First-principles data

According to hybrid DFT (HSE06), Mg3HfBe2B26 (P1) has a calculated least direct gap of 1.47 eV and a calculated band gap with spin-orbit coupling of 1.22 eV.
At the r2SCAN+rVV10 level, CsScHf3Se8 (P-3m1) shows a volume of 33.9 Å³/atom.